PBE0-D3(BJ) on r2SCAN+rVV10 geometries run on phosphosilicate glass (PSG) with P:Si = 1:8 (Si32P4O74 model), reaction P-O + HCl → P-Cl + H-O of one molecule with one P-O bond, at one 1.57 Å bond picked as typical, with the attacked P bonded to 4 O, and the leaving O to 1 P and 1 Si at an angle of 122° to the bond (remark: not checked against measurements; the glass is a bond-switching model) finished: relative energy ΔE of the reactant complex (free gas + empty glass = 0) = -0.45 eV
HISS run on an N dangling bond (backed by two Si) near the interface of Si3N4 on Si(001), 1.6 Å into the amorphous Si3N4 from interface 2, total charge +1, reaction: N-H → bare N + H in a nearby bond (remark: one path at one site in one model; a carrier stays in the bands, so the reacting atoms have another charge; not checked against measurements) finished: ΔE‡ (forward) = 3.58 eV
DD-r2SCAN run on calcium fluoride (CaF2) in Fm-3m, interstitial As (As_i) diffusion, path: the lowest for long-range travel within one plane, charge -1 (remark: not checked against measurements) finished: diffusion energy barrier = 0.10 eV
r2SCAN+rVV10 run on wurtzite Al0.75Sc0.25N with Ga on 33.3% of the cation sites, stress-free, one quasi-random Al20Ga16Sc12N48 cell finished: lattice constant a = 3.238 Å, c-axis length = 5.097 Å
HSE06 ΔSCF on r2SCAN geometries run on amorphous In2O3, O atom (neighbours In at 2.13 Å (which has 6 O), In at 2.15 Å (5 O), In at 2.18 Å (6 O), In at 2.43 Å (5 O); 3.04 Å from the defect) at an O vacancy (charge +2; the missing O was bonded to 3 In; nearest metals In at 2.1 Å, In at 2.5 Å, In at 3.3 Å, In at 3.4 Å and In at 3.5 Å) (remark: not checked against measurements; a learned potential made the glass; includes a lasting rearrangement of the glass; without the cell's charged background, about 0.2 eV higher per unit of positive charge) finished: oxygen 1s core-level binding energy minus its mean value in the film without defects = 0.37 eV
r2SCAN ΔSCF on r2SCAN+rVV10 geometries run on CoSi2(111) (bare, Si-Co-Si termination), surface Co atom (bonded to 7 Si, and to As of the adsorbate; 0.4 Å below the adsorbate-free surface's top heavy atom) beside intact adsorbed AsH3, coverage 0.91 per nm² (remark: its lab check passed, but had no case like this) finished: EB(Co 2p3/2) − EB(substrate Co 2p3/2) = -0.07 eV, initial-state contribution to the Co 2p3/2 core-level shift relative to the substrate peak = 0.09 eV, final-state term of ΔEB(Co 2p3/2) relative to the substrate peak = -0.16 eV
r2SCAN run on wurtzite-structure GaN containing 16.7 at.% zinc and 16.7 at.% silicon relative to total cations, stress-free, one quasi-random Ga32Zn8Si8N48 cell (remark: the same calculation in r2SCAN+rVV10 missed its lab check) finished: ordinary component of the high-frequency dielectric tensor, E ⊥ c = 5.29, εzz^∞ (z ∥ c) = 5.46
HSE06 run on α-alumina, defect pair of interstitial H and a Mg-on-Al substitution, charge -1, spin 1/2, about C3 symmetry, nucleus: O with 4 Al at 1.88 to 1.99 Å and 1 H at 2.03 Å, 2.03 Å from the atom with the most spin, mean of 3 alike (remark: this charge is never the stable one) finished: PAW-sphere p spin population of the atom = 0.045 electrons
B2GP-PLYP-D3(BJ)//ωB97X-D3(BJ) run on dissociative ionization of gaseous GaBr2I into GaBr2 + I⁺ + 2 e⁻ by electron impact (remark: not checked against measurements) finished: thermochemical threshold at 0 K = 13.15 eV
dielectric-dependent range-separated hybrid r2SCAN run on H interstitial inside the layer of free-standing monolayer 2H-MoSe2 finished: q at EF = E_VBM + Eg/2 = 1 e, maximum stable defect charge q_max = 1 e, minimum stable defect charge q_min = -1 e
HSE06 on r2SCAN+rVV10 geometries run on cubic zinc-blende GaN with 8.33% of the cations substituted by Ca and 4.17% by Ta, stress-free, one quasi-random Ga42Ca4Ta2N48 cell (remark: not checked against measurements) finished: energy relative to the wurtzite phase = 71.7 meV per formula unit
CCSD(T)//ωB97X-D3(BJ) run on gas-phase dissociative ionization e⁻ + GeMe2Br → GeMe2⁺ + Br + 2 e⁻ (remark: not checked against measurements) finished: thermochemical threshold at 0 K = 10.46 eV
RPBE//r2SCAN+rVV10 run on clean Cu(111), reaction HexSH → SH* + C6H13* (HexSH = hexanethiol), 0.88 nm² cell (remark: r2SCAN+rVV10 missed its lab check on barriers; crowded by its periodic images) finished: barrier height measured from the adsorbed state = 1.07 eV, transition-state energy relative to the separated reactants = 1.44 eV
PBE0-D3(BJ)/SMD//B3LYP-D4 run on the aqueous cleavage of the Ge-Sn bond of GeF3-SnH3 (a cluster model of GeSn) by HF, 3 further explicit waters, etchant at 1 mol/L, associative path (remark: this method missed its lab check; the change with temperature is unreliable) finished: log₁₀(k_TST/s⁻¹) per bond (80 °C, [etchant] = 1 M) = -15.8
r2SCAN+rVV10 run on AlN(10-10), with one F on each top Al and one H on each top N, after replacing 1.1 N per nm² by 3 F each, 0.93 nm² cell (remark: a rebuilt layer, which a real surface needn't reach; from a provisional projection) finished: mean F-Al ICOHP for added F bonded to 1 Al = -7.26 eV, mean F-Al bond order (ICOBI) for added F bonded to 1 Al = 0.62
r2SCAN on HSE06 geometries run on diamond cubic silicon, defect pair of Zn at a substitutional site and B at a substitutional site, charge 0, spin 1/2, about Cs symmetry, nucleus: Si with 4 Si at 2.35 to 2.36 Å, 3.79 Å from the atom with the most spin, mean of 2 alike (remark: the ground state is unsure; probably depends on the cell's size; the isotropic part lacks core polarization) finished: isotropic ²⁹Si hyperfine parameter A_iso = -6.65 MHz, anisotropic HF interaction constant b for ²⁹Si (defined by A∥ = a + 2b) = -2.50 MHz